At the DFT (r2SCAN) level, rhombohedral RuRh<sub>2</sub>Pt intermetallic (R-3m) shows an interband contribution to ε<sub>2</sub> at 0.5 eV of 180, an interband contribution to ε<sub>2</sub> at 0.75 eV of 126, an interband contribution to ε<sub>2</sub> at 1 eV of 110, an interband contribution to ε<sub>2</sub> at 1.25 eV of 68, an interband contribution to ε<sub>2</sub> at 1.5 eV of 46 and an interband contribution to ε<sub>2</sub> at 2 eV of 31.

At the DFT (r2SCAN) level, Mg2Ir3PtSi4 (P-4m2) shows an interband contribution to ε<sub>2</sub> at 3 eV of 9.9 and an interband contribution to ε<sub>2</sub> at 5 eV of 6.9.

At the DFT (r2SCAN) level, orthorhombic Cu<sub>3</sub>ZnGa intermetallic (Cmcm) shows an interband contribution to ε<sub>2</sub> at 0.5 eV of 57, an interband contribution to ε<sub>2</sub> at 0.75 eV of 31, an interband contribution to ε<sub>2</sub> at 1 eV of 23, an interband contribution to ε<sub>2</sub> at 1.25 eV of 14, an interband contribution to ε<sub>2</sub> at 1.5 eV of 10 and an interband contribution to ε<sub>2</sub> at 2 eV of 6.3.

At the DFT (r2SCAN) level, monoclinic palladium titanium sulfide PdTi<sub>6</sub>S<sub>12</sub> (C2/m) shows an interband contribution to ε<sub>2</sub> at 3 eV of 6.2 and an interband contribution to ε<sub>2</sub> at 5 eV of 8.9.

At the DFT (r2SCAN) level, tetragonal Sc<sub>3</sub>Rh<sub>2</sub>Al intermetallic (P4/mmm) shows an interband contribution to ε<sub>2</sub> at 0.5 eV of 37, an interband contribution to ε<sub>2</sub> at 0.75 eV of 29, an interband contribution to ε<sub>2</sub> at 1 eV of 28, an interband contribution to ε<sub>2</sub> at 1.25 eV of 29, an interband contribution to ε<sub>2</sub> at 1.5 eV of 23 and an interband contribution to ε<sub>2</sub> at 2 eV of 16.

At the DFT (r2SCAN) level, tetragonal WRhPt<sub>2</sub> intermetallic (I-4m2) shows an interband contribution to ε<sub>2</sub> at 0.5 eV of 35, an interband contribution to ε<sub>2</sub> at 0.75 eV of 47, an interband contribution to ε<sub>2</sub> at 1 eV of 40, an interband contribution to ε<sub>2</sub> at 1.25 eV of 31, an interband contribution to ε<sub>2</sub> at 1.5 eV of 29 and an interband contribution to ε<sub>2</sub> at 2 eV of 37.

At the DFT (r2SCAN) level, NiPd4Zn5 (P4/mmm) shows an interband contribution to ε<sub>2</sub> at 3 eV of 8.5 and an interband contribution to ε<sub>2</sub> at 5 eV of 7.7.

At the DFT (r2SCAN) level, tetragonal SrAu<sub>2</sub>Zn<sub>2</sub> intermetallic (I4/mmm) shows an interband contribution to ε<sub>2</sub> at 0.5 eV of 21, an interband contribution to ε<sub>2</sub> at 0.75 eV of 23, an interband contribution to ε<sub>2</sub> at 1 eV of 32, an interband contribution to ε<sub>2</sub> at 1.25 eV of 35, an interband contribution to ε<sub>2</sub> at 1.5 eV of 30 and an interband contribution to ε<sub>2</sub> at 2 eV of 15.

According to DFT (r2SCAN), orthorhombic La<sub>3</sub>YCu<sub>2</sub> intermetallic (Pmc2<sub>1</sub>) has an interband contribution to ε<sub>2</sub> at 3 eV of 8.4 and an interband contribution to ε<sub>2</sub> at 5 eV of 6.0.

At the DFT (r2SCAN) level, orthorhombic Sr<sub>3</sub>Ga<sub>8</sub>Al<sub>3</sub> intermetallic (Immm) shows an interband contribution to ε<sub>2</sub> at 3 eV of 17 and an interband contribution to ε<sub>2</sub> at 5 eV of 4.6.

At the DFT (r2SCAN) level, tetragonal YIn<sub>2</sub> intermetallic (I4<sub>1</sub>/amd) shows an interband contribution to ε<sub>2</sub> at 0.5 eV of 89, an interband contribution to ε<sub>2</sub> at 0.75 eV of 62, an interband contribution to ε<sub>2</sub> at 1 eV of 48, an interband contribution to ε<sub>2</sub> at 1.25 eV of 30, an interband contribution to ε<sub>2</sub> at 1.5 eV of 27 and an interband contribution to ε<sub>2</sub> at 2 eV of 23.

At the DFT (r2SCAN) level, LaYRh2Ga2 (P-3m1) shows an interband contribution to ε<sub>2</sub> at 0.5 eV of 68, an interband contribution to ε<sub>2</sub> at 0.75 eV of 45, an interband contribution to ε<sub>2</sub> at 1 eV of 32, an interband contribution to ε<sub>2</sub> at 1.25 eV of 23, an interband contribution to ε<sub>2</sub> at 1.5 eV of 18 and an interband contribution to ε<sub>2</sub> at 2 eV of 16.

According to DFT (r2SCAN), orthorhombic HfTi<sub>4</sub>In intermetallic (Cmmm) has an interband contribution to ε<sub>2</sub> at 0.5 eV of 65, an interband contribution to ε<sub>2</sub> at 0.75 eV of 44, an interband contribution to ε<sub>2</sub> at 1 eV of 39, an interband contribution to ε<sub>2</sub> at 1.25 eV of 39, an interband contribution to ε<sub>2</sub> at 1.5 eV of 32 and an interband contribution to ε<sub>2</sub> at 2 eV of 26.

At the DFT (r2SCAN) level, cubic BaSrMgGa intermetallic (F-43m) shows an interband contribution to ε<sub>2</sub> at 3 eV of 4.0 and an interband contribution to ε<sub>2</sub> at 5 eV of 2.6.

According to DFT (r2SCAN), monoclinic Ag<sub>5</sub>Au<sub>2</sub>Zn<sub>5</sub> intermetallic (C2/m) has an interband contribution to ε<sub>2</sub> at 0.5 eV of 84, an interband contribution to ε<sub>2</sub> at 0.75 eV of 41, an interband contribution to ε<sub>2</sub> at 1 eV of 28, an interband contribution to ε<sub>2</sub> at 1.25 eV of 19, an interband contribution to ε<sub>2</sub> at 1.5 eV of 11 and an interband contribution to ε<sub>2</sub> at 2 eV of 6.4.

At the DFT (r2SCAN) level, monoclinic Zr<sub>5</sub>Ni intermetallic (Cm) shows an interband contribution to ε<sub>2</sub> at 0.5 eV of 107, an interband contribution to ε<sub>2</sub> at 0.75 eV of 64, an interband contribution to ε<sub>2</sub> at 1 eV of 53, an interband contribution to ε<sub>2</sub> at 1.25 eV of 41, an interband contribution to ε<sub>2</sub> at 1.5 eV of 31 and an interband contribution to ε<sub>2</sub> at 2 eV of 23.

According to DFT (r2SCAN), Ca3ScHf2P6 (C2/m) has an interband contribution to ε<sub>2</sub> at 3 eV of 5.3 and an interband contribution to ε<sub>2</sub> at 5 eV of 9.3.

At the DFT (r2SCAN) level, orthorhombic tantalum cobalt boride TaCoB<sub>3</sub> (Cmcm) shows an interband contribution to ε<sub>2</sub> at 0.5 eV of 46, an interband contribution to ε<sub>2</sub> at 0.75 eV of 44, an interband contribution to ε<sub>2</sub> at 1 eV of 34, an interband contribution to ε<sub>2</sub> at 1.25 eV of 28, an interband contribution to ε<sub>2</sub> at 1.5 eV of 37 and an interband contribution to ε<sub>2</sub> at 2 eV of 28.

At the DFT (r2SCAN) level, LaMg3Ga2 (C2/m) shows an interband contribution to ε<sub>2</sub> at 3 eV of 14 and an interband contribution to ε<sub>2</sub> at 5 eV of 4.6.

At the DFT (r2SCAN) level, cubic scandium zinc nitride Sc<sub>3</sub>Zn<sub>3</sub>N (Fd-3m) shows an interband contribution to ε<sub>2</sub> at 3 eV of 9.5 and an interband contribution to ε<sub>2</sub> at 5 eV of 12.

At the DFT (r2SCAN) level, Au4ZnIn2Sn3 (P3m1) shows an interband contribution to ε<sub>2</sub> at 0.5 eV of 75, an interband contribution to ε<sub>2</sub> at 0.75 eV of 55, an interband contribution to ε<sub>2</sub> at 1 eV of 53, an interband contribution to ε<sub>2</sub> at 1.25 eV of 51, an interband contribution to ε<sub>2</sub> at 1.5 eV of 43 and an interband contribution to ε<sub>2</sub> at 2 eV of 26.

According to DFT (r2SCAN), orthorhombic Sr<sub>2</sub>PtCuIn<sub>4</sub> intermetallic (Amm2) has an interband contribution to ε<sub>2</sub> at 3 eV of 12 and an interband contribution to ε<sub>2</sub> at 5 eV of 4.2.

According to DFT (r2SCAN), rhombohedral HfMo<sub>2</sub>Be<sub>9</sub> intermetallic (R-3m) has an interband contribution to ε<sub>2</sub> at 0.5 eV of 62, an interband contribution to ε<sub>2</sub> at 0.75 eV of 50, an interband contribution to ε<sub>2</sub> at 1 eV of 40, an interband contribution to ε<sub>2</sub> at 1.25 eV of 39, an interband contribution to ε<sub>2</sub> at 1.5 eV of 40 and an interband contribution to ε<sub>2</sub> at 2 eV of 30.

At the DFT (r2SCAN) level, YAg8Ga4 (I4/mmm) shows an interband contribution to ε<sub>2</sub> at 0.5 eV of 97, an interband contribution to ε<sub>2</sub> at 0.75 eV of 53, an interband contribution to ε<sub>2</sub> at 1 eV of 46, an interband contribution to ε<sub>2</sub> at 1.25 eV of 40, an interband contribution to ε<sub>2</sub> at 1.5 eV of 30 and an interband contribution to ε<sub>2</sub> at 2 eV of 19.